tetragonal rubidium hafnium bromide (Rb2HfBr6) [No. 87] by PBEsol (remark: doubtful) => mean electron effective mass 1.37 m_e
GaAl3PAs3 [Cm], -1.5% biaxial strain in the (010) plane by PET-OMAD-S (machine-learned potential) => volume 21.8 Å³/atom
cubic manganese nickel sulfide (MnNi3S4) [No. 215], -2.25% equibiaxial strain in (110), other strain components zero by PET-OMat-S (machine-learned potential) (remark: without LO-TO splitting) => highest zone-center phonon frequency 427 cm-1
monoclinic rubidium sodium cadmium oxide (RbNaCdO2) [No. 12] by PBEsol => elastic Debye temperature 192.9 K
RbLiTe [P4/nmm] by PBEsol => elastic constant C33 29.67 GPa, elastic constant C44 8.75 GPa, Poisson's ratio (Hill average) 0.258, longitudinal speed of sound in a polycrystal 2.995 km/s, transverse speed of sound in a polycrystal 1.710 km/s, elastic Debye temperature 179.4 K
cubic LuBa2PO6 [No. 225] by PBEsol => Poisson's ratio (Hill average) 0.249, longitudinal speed of sound in a polycrystal 6.310 km/s, transverse speed of sound in a polycrystal 3.650 km/s, elastic Debye temperature 520.8 K
tetragonal sodium silver sulfide (NaAgS) [No. 129] by PBEsol (remark: doubtful; without LO-TO splitting) => highest zone-center phonon frequency 252 cm-1
rhombohedral Bi3GaAl2Rb3H3 [No. 146], uniaxial strain ∥ [1-100]: +3% by SevenNet-0+D3(BJ) (machine-learned potential) => volume 28.8 Å³/atom
hexagonal scandium indium gallium oxide (ScIn2GaO6) [No. 187] by vdW-DF3-opt1 => computed band gap 1.80 eV
trigonal Hg5ZnS2Te4 [No. 156] by r²SCAN => lowest optical phonon at the zone centre (negative if imaginary) 13.85 cm⁻¹
tetragonal In5P3Sb2 [No. 119] by PBEsol => bulk modulus 55 GPa
rhombohedral NbTaCN [No. 160] by LDA (VWN) => density of states within about 0.2 eV of the Fermi level 0.286 states/eV per atom, mean Fermi velocity 7.712 10⁵ m/s
EuOH [R-3m], -4.5% biaxial strain in the (0001) plane by PBEsol+U => largest spin moment on one atom 5.957 μB
rhombohedral Mg2Zn3STe4 [No. 160] by SevenNet-l3i5 (machine-learned potential) => formation energy -0.65 eV/atom
tetragonal silver gallium germanide (AgGa2Ge) [No. 123], lattice parameters set to MgGa2Ge values by r²SCAN (remark: doubtful: it relaxed to a cell whose proportions differ from the given one's by over 8%) => density of states within about 0.2 eV of the Fermi level 0.320 states/eV per atom, mean Fermi velocity 11.55 10⁵ m/s, Drude plasma energy (mean over directions) 9.260 eV, Drude plasma energy (in the basal plane) 9.239 eV, Drude plasma energy (along c) 9.303 eV, resistivity times mean free path, ρλ (mean over directions) 7.771 10⁻¹⁶ Ω m²
cubic barium zirconium manganese oxide (Ba2ZrMnO6) [No. 225] by DD-PBE0 (remark: not the ground state) => computed band gap 2.97 eV
AlPOTeSe2 [P1] by r²SCAN => volume 26.1 Å³/atom
tetragonal NbFr2OF5 [No. 107] by HSE06 => computed smallest direct gap 6.304 eV
monoclinic Zn4HgSeTe4 [No. 8], (001) biaxial strain, ε = -0.75% by PBEsol => lowest optical phonon at the zone centre (negative if imaginary) 24.81 cm⁻¹
orthorhombic Zn3MgSSe3 [No. 25] by r²SCAN => lattice constant a 3.999 Å, lattice constant b 8.040 Å, lattice constant c 5.653 Å, density 4.471 g/cm³, mean distance to the nearest neighbour 2.419 Å, mean distance from Se to its 4 nearest neighbours 2.484 Å
trigonal Ge2Sn4Se5Te [No. 156], (11-20) biaxial strain, ε = -1.5% by HSE12 => computed band gap 0.40 eV
rhombohedral magnesium germanium nitride (MgGeN2) [No. 166], uniaxial strain ∥ [11-20]: +1% by PBEsol (remark: without LO-TO splitting) => highest zone-center phonon frequency 667 cm-1
cubic TaRuCoZn intermetallic [No. 216] by HSE06 => longitudinal speed of sound in a polycrystal 5.745 km/s, transverse speed of sound in a polycrystal 3.214 km/s, elastic Debye temperature 446.8 K
trigonal lithium hexafluoroplumbate(IV) (Li2PbF6) [No. 162] by LDA => formation energy -2.62 eV/atom